Simulation summary

With transition-state theory on optB88-vdW//r²SCAN+rVV10, we obtain for the reaction N-H* + HfCp2Me2 → N-Hf(C5H5)2Me* + CH4 (HfCp2Me2 = bis(cyclopentadienyl)dimethylhafnium) on a-Si₃N₄ surface bearing 4.3 NH₂ groups and 4.3 NH groups per nm² (at a gas pressure of 10 Pa, in a 1.16 nm² simulation cell) (remark: r2SCAN+rVV10 missed its lab check on sticking probabilities; its edge-sharing tetrahedra may be unusually reactive; one patch of a glass that a learned potential made; the slab has a lower form) an Arrhenius parameter Ea for the rate constant from the adsorbed state at 250 °C of 0.88 eV, a log10 of the rate constant from the adsorbed state in s⁻¹ at 250 °C of 2.3, a base-10 logarithm of the reverse rate coefficient in s⁻¹ at 250 °C of -9.5 and a log10 of the reactive sticking probability at 250 °C of -7.0.

With transition-state theory on HSE06-D3(BJ)//r²SCAN+rVV10, we obtain for the reaction BCl3 → BCl2* + Cl* (opening one of the surface's Si-O bonds) on dehydrated surface of amorphous SiO₂ bearing strained, exposed Si centers and 1.4 free OH groups per square nanometer (at a gas pressure of 10 Pa, in a 1.45 nm² simulation cell) (remark: r2SCAN+rVV10 missed its lab check on sticking probabilities; one patch of a glass that a learned potential made; the slab has a lower form) an Arrhenius parameter Ea for the rate constant from the adsorbed state at 250 °C of 0.33 eV, a log10 of the rate constant from the adsorbed state in s⁻¹ at 250 °C of 10.2, a base-10 logarithm of the reverse rate coefficient in s⁻¹ at 250 °C of -1.4 and a log10(r_fwd / s⁻¹) per site at 250 °C, reverse reaction neglected of 3.0.

Calculations on the reaction [C4H9O3P]H* + Ru(EtCp)(dmpd) → [C4H9O3P]Ru(EtCp)* + Hdmpd (Ru(EtCp)(dmpd) = (2,4-dimethylpentadienyl)(ethylcyclopentadienyl)ruthenium) at a full inhibitor layer of butylphosphonic acid (bound by BuPO3H2 → PC4H10O3* + ½ H2; 5.6 per nm²), less one molecule per cell, on TiN (100), bare (at a gas pressure of 10 Pa, in a 1.78 nm² simulation cell) with transition-state theory on rev-vdW-DF2//r²SCAN+rVV10 (remark: not checked against measurements; from a constrained structure, not a true saddle; with estimated vibrations) yield an Arrhenius parameter Ea for the rate constant from the adsorbed state at 250 °C of 4.54 eV, a log10 of the rate constant from the adsorbed state in s⁻¹ at 250 °C of -30.2 and a log10 of the reactive sticking probability at 250 °C of -44.3.

With transition-state theory on r²SCAN+rVV10, we obtain for the reaction Ru(EtCp)2 → C14H17Ru* + H* (by C-H scission; Ru(EtCp)2 = bis(ethylcyclopentadienyl)ruthenium) at a full inhibitor layer of bis(dimethylamino)dimethylsilane (bound by SiMe2(NMe2)2 → SiC4H12N* + C2H6N*; 1.3 per nm²) on clean (110) surface of tungsten (at a gas pressure of 10 Pa, in a 1.48 nm² simulation cell) (remark: not checked against measurements; an unconfirmed saddle; the inhibitors move aside, over an unknown barrier; with estimated vibrations) an Arrhenius parameter Ea for the rate constant from the adsorbed state at 250 °C of 1.05 eV, a log10 of the prefactor of the reaction from the adsorbed state in s⁻¹ at 250 °C of 12.6, a log10 of the rate constant from the adsorbed state in s⁻¹ at 250 °C of 2.5, a base-10 logarithm of the reverse rate coefficient in s⁻¹ at 250 °C of 2.5 and a log10 of the reactive sticking probability at 250 °C of -9.5.

Calculations on the reaction [C2H3O2]* + Mo(CO)6 → [C2H3O2]Mo(CO)5* + CO at a full inhibitor layer of acetic acid (bound by AcOH + OH* → C2H3O2* + H2O; 5.4 per nm²), less one molecule per cell, on amorphous Al₂O₃ with 7.2 OH per 100 Å² of surface (at a gas pressure of 10 Pa, in a 1.11 nm² simulation cell) with transition-state theory on r²SCAN+rVV10 (remark: not checked against measurements; one patch of a glass that a learned potential made; the reference layer relaxed to a lower form; the slab has a lower form; with estimated vibrations) yield an Arrhenius parameter Ea for the rate constant from the adsorbed state at 250 °C of 1.23 eV, a log10 of the prefactor of the reaction from the adsorbed state in s⁻¹ at 250 °C of 12.2, a log10 of the rate constant from the adsorbed state in s⁻¹ at 250 °C of 0.4, a base-10 logarithm of the reverse rate coefficient in s⁻¹ at 250 °C of 8.8 and a log10 of the reactive sticking probability at 250 °C of -10.0.

Calculations on the reaction Hf(NMe2)4 → C8H23HfN4* + H* (by C-H scission; Hf(NMe2)4 = tetrakis(dimethylamido)hafnium) at a full inhibitor layer of acetic acid (bound by AcOH → C2H3O2* + ½ H2; 6.7 per nm²), less one molecule per cell, on clean (111) surface of copper (at a gas pressure of 10 Pa, in a 1.48 nm² simulation cell) with transition-state theory on rev-vdW-DF2//r²SCAN+rVV10 (remark: not checked against measurements; with estimated vibrations) yield an Arrhenius parameter Ea for the rate constant from the adsorbed state at 250 °C of 1.12 eV, a log10 of the rate constant from the adsorbed state in s⁻¹ at 250 °C of -0.9 and a log10 of the reactive sticking probability at 250 °C of -15.4.

Calculations on the reaction [C6H6N]* + Hf(MeCp)2Me2 → Me* + [C6H6N]Hf(MeCp)2Me (Hf(MeCp)2Me2 = dimethylbis(methylcyclopentadienyl)hafnium) at a full inhibitor layer of aniline (bound by aniline + OH* → C6H6N* + H2O; 4.2 per nm²) on amorphous HfO₂ with 6.7 OH per 100 Å² of surface (at a gas pressure of 10 Pa, in a 1.19 nm² simulation cell) with transition-state theory on optB88-vdW//r²SCAN+rVV10 (remark: not checked against measurements; a higher saddle may lie on the way; crowded by its periodic images; from a constrained structure, not a true saddle; one patch of a glass that a learned potential made; with estimated vibrations) yield an Arrhenius parameter Ea for the rate constant from the adsorbed state at 250 °C of 2.26 eV and a log10 of the rate constant from the adsorbed state in s⁻¹ at 250 °C of -10.5.

Calculations on the reaction Hf(NMe2)4 → C8H23HfN4* + H* (by C-H scission; Hf(NMe2)4 = tetrakis(dimethylamido)hafnium) at a full inhibitor layer of CF3COOH (bound by CF3COOH → C2O2F3* + ½ H2; 6.3 per nm²), less one molecule per cell, on clean (0001) surface of ruthenium (at a gas pressure of 10 Pa, in a 1.57 nm² simulation cell) with transition-state theory on optB88-vdW//r²SCAN+rVV10 (remark: not checked against measurements; the adsorbed precursor is ionized, so this holds only at about one per cell; with estimated vibrations) yield an Arrhenius parameter Ea for the rate constant from the adsorbed state at 250 °C of 1.04 eV and a log10 of the rate constant from the adsorbed state in s⁻¹ at 250 °C of -1.4.